Computed values

With PBEsol, we obtain for NiCuO2 [I4122] (biaxial ε∥ = +2%, (100) plane) a density of electronic states g(E) within roughly 0.2 eV on either side of the Fermi level of 0.676 states/eV per atom, an elastic strain energy of 5.092 meV/atom and an average of the two in-plane principal stresses (tension taken as positive) of 4.028 GPa.

With HSE06, we obtain for AlInPSb [P21/m] (biaxial ε∥ = +1%, (001) plane) a density of electronic states g(E) within roughly 0.2 eV on either side of the Fermi level of 0.226 states/eV per atom, an elastic strain energy of 1.271 meV/atom and an average of the two in-plane principal stresses (tension taken as positive) of 0.885 GPa.

With WC, we obtain for Ni2RuCdC [P4/mmm] a density of electronic states g(E) within roughly 0.2 eV on either side of the Fermi level of 0.442 states/eV per atom.

With PBEsol, we obtain for Ti2AuAl [I4/mmm] (on the lattice of Hf2AuAl) a density of electronic states g(E) within roughly 0.2 eV on either side of the Fermi level of 1.082 states/eV per atom, an average Fermi velocity of 2.858 10⁵ m/s, a spin polarisation in the vicinity of the Fermi level of -8.17 % and a maximum spin magnetic moment on a single atom of 0.511 Bohr magnetons.

With LDA, we obtain for Ag2Pd5Te [I4mm] (+1.2% uniaxial strain parallel to [001]) a density of electronic states g(E) within roughly 0.2 eV on either side of the Fermi level of 0.505 states/eV per atom.

With SOGGA, we obtain for CoPd2Ni4 [R3m] a density of electronic states g(E) within roughly 0.2 eV on either side of the Fermi level of 1.473 states/eV per atom, a spin polarisation in the vicinity of the Fermi level of -74.02 % and a maximum spin magnetic moment on a single atom of 1.809 Bohr magnetons.

With PBEsol, we obtain for GaMnVC [P-3m1] a density of electronic states g(E) within roughly 0.2 eV on either side of the Fermi level of 0.548 states/eV per atom, a spin polarisation in the vicinity of the Fermi level of -17.87 % and a maximum spin magnetic moment on a single atom of 2.182 Bohr magnetons.

With r²SCAN, we obtain for Heusler AlVNi2 a density of electronic states g(E) within roughly 0.2 eV on either side of the Fermi level of 0.820 states/eV per atom and an average Fermi velocity of 2.598 10⁵ m/s.